DFT results

F at the Σ3 (111)[1-10] symmetric tilt grain boundary in bcc W, substituting on the most compressed W site, one solute atom per 0.70 nm² / r2SCAN (remark: this method missed its lab check; the solute relaxes over 1 Å off that site) / ΔE_seg (bulk W substitutional reference, negative = exothermic segregation): -2.45 eV